{"compound": "Al6 Au1 Dy2 Si4", "space_group": "R-3m", "system": "(10-11) surface, film thickness 3.6 Å", "method": "GGA-PBEsol", "remark": "not the ground state", "surface energy per unit area [J/m2]": 1.24}
{"compound": "AlNbC2", "space_group": "R-3m", "system": "(11-20) surface, 9.3 Å film", "method": "PET-OMAD-S (machine-learned potential)", "surface energy per unit area [J/m2]": 2.80}
{"compound": "Co3 Fe2 Ge1", "space_group": "P-3m1", "system": "(10-10) surface, film thickness 10.3 Å", "method": "GGA-PBEsol", "surface energy per unit area [J/m2]": 2.61}
{"compound": "Mg3 S1 Se2", "space_group": "Cc", "system": "(010) surface, film thickness 12.4 Å", "method": "MACE-MPA-0 (machine-learned potential)", "surface energy per unit area [J/m2]": 0.50}
{"compound": "C1 Mo1 S1", "space_group": "Cmc21", "system": "(010) surface, film thickness 5.0 Å", "method": "r²SCAN", "remark": "doubtful: it includes the strain energy of another functional's geometry", "surface energy per unit area [J/m2]": -0.21}
{"compound": "Mo1 Si1 Ta1", "space_group": "Ima2", "system": "(010) surface, film thickness 9.0 Å", "method": "HSE", "remark": "doubtful: it includes the strain energy of another functional's geometry", "surface energy per unit area [J/m2]": 3.27}
{"compound": "β-Na2ThF6", "system": "(10-10) surface, film thickness 15.6 Å", "method": "HISS", "remark": "doubtful: it includes the strain energy of another functional's geometry", "surface energy per unit area [J/m2]": 0.26}
{"compound": "Cu2 La2 Mg1", "space_group": "P4/mbm", "system": "(101) surface, film thickness 3.5 Å", "method": "SevenNet-0 (machine-learned potential)", "surface energy per unit area [J/m2]": 0.88}
{"compound": "Al3 Ni5", "space_group": "Pbam", "system": "(100) surface, film thickness 9.9 Å", "method": "BLYP", "remark": "doubtful: it includes the strain energy of another functional's geometry", "surface energy per unit area [J/m2]": 1.64}
{"compound": "Ge1 Rh2", "space_group": "Pnma", "system": "(100) surface, film thickness 10.8 Å", "method": "GGA-PBEsol", "surface energy per unit area [J/m2]": 2.09}
{"compound": "RhCo2Pt", "space_group": "I-4m2", "system": "(100) surface, 7.4 Å film", "method": "HSE", "remark": "doubtful: it includes the strain energy of another functional's geometry", "surface energy per unit area [J/m2]": 1.81}
{"compound": "Br1 F2 Na1 Sn1", "space_group": "P21/m", "system": "(010) surface, film thickness 6.1 Å", "method": "HSE12s", "remark": "doubtful: it includes the strain energy of another functional's geometry", "surface energy per unit area [J/m2]": 0.18}
{"compound": "Cd1 K2 Si1 Te4", "space_group": "I-42m", "system": "(100) surface, film thickness 8.5 Å", "method": "HSE", "surface energy per unit area [J/m2]": 0.16}
{"compound": "Ga2 Ir1 Ti5", "space_group": "I4/mmm", "system": "(100) surface, film thickness 11.3 Å", "method": "DFT-LDA", "remark": "doubtful: it includes the strain energy of another functional's geometry", "surface energy per unit area [J/m2]": 2.29}
{"compound": "FeNi2", "space_group": "I4/mmm", "system": "(110) surface, 8.7 Å film", "method": "WC", "remark": "doubtful: it includes the strain energy of another functional's geometry", "surface energy per unit area [J/m2]": 2.66}
{"compound": "Hg1 S3 Te2 Zn4", "space_group": "Cm", "system": "(010) surface, film thickness 6.1 Å", "method": "HISS", "remark": "doubtful: it includes the strain energy of another functional's geometry", "surface energy per unit area [J/m2]": 0.34}
{"compound": "Ba1 Ga2 La1 Pd2", "space_group": "P-3m1", "system": "(11-20) surface, film thickness 4.5 Å", "method": "HSE", "remark": "doubtful: it includes the strain energy of another functional's geometry", "surface energy per unit area [J/m2]": 0.79}
{"compound": "Hf2 N5 Zr3", "space_group": "I4/mmm", "system": "(001) surface, film thickness 11.3 Å", "method": "GGA-PBEsol", "surface energy per unit area [J/m2]": 1.66}
{"compound": "Pb5 Se2 Te3", "space_group": "Immm", "system": "(100) surface, film thickness 6.7 Å", "method": "HSE", "remark": "doubtful: the cells may differ in a second way, such as a distortion that only some of them made, so their differences needn't come from the stated change", "surface energy per unit area [J/m2]": 0.39}
{"compound": "Sc2TiMnSi2", "space_group": "P-4m2", "system": "(001) surface, 7.0 Å film", "method": "MS0", "remark": "doubtful: it includes the strain energy of another functional's geometry", "surface energy per unit area [J/m2]": 1.13}
{"compound": "mercury polonide", "space_group": "P3121", "system": "(10-10) surface, film thickness 5.3 Å", "method": "rev-vdW-DF2", "remark": "doubtful: it includes the strain energy of another functional's geometry", "surface energy per unit area [J/m2]": 0.40}
{"compound": "CsBr3", "space_group": "R-3m", "system": "(11-20) surface, 6.4 Å film", "method": "r2SCAN+D3(BJ)-ATM+SOC", "remark": "doubtful: it includes the strain energy of another functional's geometry", "surface energy per unit area [J/m2]": 0.12}
{"compound": "As4 La5 P1", "space_group": "Immm", "system": "(100) surface, film thickness 6.5 Å", "method": "DFT-LDA", "remark": "doubtful: it includes the strain energy of another functional's geometry", "surface energy per unit area [J/m2]": 1.42}
{"compound": "Co2Pt2NiAl", "space_group": "C2/m", "system": "(010) surface, 7.4 Å film", "method": "r²SCAN", "surface energy per unit area [J/m2]": 2.06}